C16H13IN2O (P-1) was studied in r²SCAN+rVV10 shifted to the HSE06 gap, where its photon energy at which the direct absorption coefficient reaches 1 μm⁻¹ equals 4.11 eV, its calculated excess of the optical onset over the energy gap equals 0.02 eV, its photon energy at which the direct absorption coefficient reaches 10 μm⁻¹ equals 4.16 eV, its linear absorption coefficient (direct transitions, 589 nm) equals 0.00 per μm and its ideal PCE at 0.5 μm absorber thickness (direct transitions only) equals 0.0 %. GeSi7O16 (P3121) was studied in r2SCAN, where its mean Ge Bader volume equals 7.5 Å³, its mean Si Bader volume equals 2.7 Å³ and its mean O Bader volume equals 17.4 Å³. Within r2SCAN, tetragonal MgNiRh2 (P4/mmm) is found to have a R(450 nm) of 64 %, a R(550 nm) of 66 %, a R(633 nm) of 69 % and a R(650 nm) of 70 %. monoclinic Ba3Pd2Au4 (C2/m) was studied in r2SCAN, where its interband ε2 at 3 eV equals 8.5 and its interband ε2 at 5 eV equals 4.7. MgNi3Sn2 (P6/mmm) was studied in r2SCAN, where its N(EF) with SOC equals 0.65 per eV per atom. monoclinic calcium thiocyanate (C2/c) was studied in r²SCAN + spin-orbit coupling, where its energy separation of the spin-split valence bands equals 0.00 meV, its α (VB spin splitting) equals 0.00 eV Å, its conduction-band spin splitting equals 0.00 meV and its spin-splitting parameter α of the conduction band equals 0.00 eV Å. monoclinic Cu2AsPO7 (Cm) was studied in HSE06, where its largest unsigned sphere-projected magnetic moment among copper sites equals 0.79 μ_B. orthorhombic V2Ru5As (Pbam) was studied in r2SCAN, where its magnitude of e²qQ/h at the As site equals 66.7 MHz and its highest As NQR frequency equals 34.6 MHz. Within r2SCAN, Hf3Fe8Zn (R3m) is found to have a closest Fe–Fe contact distance of 2.45 Å, a shortest Hf–Fe bond length of 2.82 Å and a shortest Fe–Zn bond length of 2.84 Å. orthorhombic K2TiSnO4 (Pmmn) was studied in r2SCAN, where its energy above the convex hull equals 52 meV per atom, its cohesive energy equals 4.92 eV per atom, its volumetric mass density equals 3.62 g/cm3 and its E_form (SOC) equals -2.293 eV per atom. Within r2SCAN, cubic SrBi4Cu3O12 (Im-3) is found to have a K0 of 147 GPa. Within r²SCAN+rVV10, monoclinic SrAgTaS4 (P2_1/m) is found to have a calculated Eg of 2.24 eV. Within r2SCAN, CeMg2Si2 (P4/mmm) is found to have a mean atoms-in-molecules (AIM) charge on Ce of 1.39 e, a mean atoms-in-molecules (AIM) charge on Mg of 1.39 e and a mean atoms-in-molecules (AIM) charge on Si of -2.08 e. Within r2SCAN, Fe2IrPd (P4/mmm) is found to have an interband ε2 at 3 eV of 20 and an interband ε2 at 5 eV of 6.6. tetragonal SrRh2Al2 (P4/nmm) was studied in r2SCAN, where its interband ε2 at 3 eV equals 9.3 and its interband ε2 at 5 eV equals 3.8. tetragonal Zr4AuGa (P4/mcc) was studied in r2SCAN, where its lightness (L*) equals 80, its colour parameter a* equals 1, its b* equals 6 and its CIELAB chroma C* equals 6. Within r2SCAN, monoclinic Nb2VW8 (C2/m) is found to have a calculated Eg^SOC of 0.00 eV. Within r2SCAN, tetragonal Ca5Ag4Ga (P4/mmm) is found to have a K0 of 41 GPa. Within r2SCAN, monoclinic CuPd2Te4 (C2/m) is found to have a width of the energy range where the principal components of Re ε differ in sign of 0.00 eV and a mean imaginary part of the interband dielectric function from 800 to 2500 nm of 48. trigonal CsNaNpBr6 (P-31c) was studied in r²SCAN+U, where its n(Cs 5p) per atom summed over filled states equals 6.0, its normalized first moment of the occupied Cs 5p projected density of states about the VBM equals -6.54 eV, its n(Np 6d) per atom summed over filled states equals 2.2, its n(Np 5f) per atom summed over filled states equals 3.8, its normalized first moment of the occupied Np 5f projected density of states about the VBM equals -0.83 eV and its n(Br 4p) per atom summed over filled states equals 5.4. tetragonal Sr2CuAu3Sb4 (P-4m2) was studied in r²SCAN+rVV10, where its shortest Au–Sb bond length equals 2.64 Å, its shortest Cu–Sb bond length equals 2.73 Å and its shortest Sr–Sb bond length equals 3.51 Å. Within r2SCAN, tetragonal Y2Pt4In3Sn (P-4m2) is found to have a formation energy per atom of -0.79 eV per atom. BaZnSn (P-6m2) was studied in r2SCAN, where its lightness (L*) equals 66, its colour parameter a* equals 11, its b* equals -9 and its CIELAB chroma C* equals 14. rhombohedral GdYO2 (R-3m) was studied in r2SCAN, where its bare intraband plasma frequency ħω_p equals 2.42 eV, its lowest plasmon frequency equals 3.77 eV, its width Δ(ħω) of the transparency band above the plasmon equals 0.00 eV, its Q_LSP (−ε′/ε″) at 633 nm equals 0.28, its solar absorptance of an opaque sample equals 56 % and its daylight transmission at 10 nm thickness equals 58 %. orthorhombic PbFeO(BO3) (Pnma) was studied in HSE06, where its largest unsigned sphere-projected magnetic moment among iron sites equals 4.00 μ_B. orthorhombic Ta3AlN (Cmcm) was studied in r2SCAN, where its magnitude of e²qQ/h at the N site equals 0.678 MHz and its highest N NQR frequency equals 0.638 MHz. tetragonal Sc4FeCu (P4/mmm) was studied in r2SCAN, where its EFG tensor eigenvalue Vzz for Fe equals 1.60 ×10²¹ V/m², its ηQ(Fe) equals 0.00, its EFG tensor eigenvalue Vzz for Cu equals -0.15 ×10²¹ V/m², its ηQ(Cu) equals 0.00, its magnitude of e²qQ/h at the Cu site equals 0.812 MHz and its highest Cu NQR frequency equals 0.406 MHz. cubic NdCd (Pm-3m) was studied in r2SCAN, where its interband ε2 at 0.5 eV equals 26, its interband ε2 at 0.75 eV equals 25, its interband ε2 at 1 eV equals 28, its interband ε2 at 1.25 eV equals 29, its interband ε2 at 1.5 eV equals 20 and its interband ε2 at 2 eV equals 17. Within r2SCAN, trigonal Mn6C2N (P-31m) is found to have a volume per atom of 10.2 Å³/atom. Within HSE06, rhombohedral CaY2BiO6 (R3) is found to have a calculated Eg^dir of 1.34 eV and a calculated Eg^SOC of 1.29 eV. monoclinic Sr2Ca8Zn (C2/m) was studied in r2SCAN, where its magnitude of e²qQ/h at the Zn site equals 10.5 MHz and its highest Zn NQR frequency equals 2.93 MHz. Within r2SCAN, orthorhombic Y4AgInO (Cmcm) is found to have an EFG tensor eigenvalue Vzz for O of 2.80 ×10²¹ V/m², a ηQ(O) of 0.03, a magnitude of e²qQ/h at the O site of 1.73 MHz and a highest O NQR frequency of 0.519 MHz.